formula; space group; case; method; Ir–Ir distance for the most elongated neighbor pair under 0% compressive strain [Å]; Ir–Ir distance for the most elongated neighbor pair under 0.8% compressive strain [Å]; Ir–Ir distance for the most elongated neighbor pair under 2% compressive strain [Å]; Ir–Ir distance for the most elongated neighbor pair under 4% compressive strain [Å]; Ir–Ir distance for the most elongated neighbor pair under 6% compressive strain [Å]; Ir–Ir distance for the most elongated neighbor pair under 8% compressive strain [Å]
Ir; Fm-3m, no. 225; [110] compression with full transverse and shear relaxation; DFT (r2SCAN); 2.718; 2.717; 2.715; 2.713; 2.713; 2.714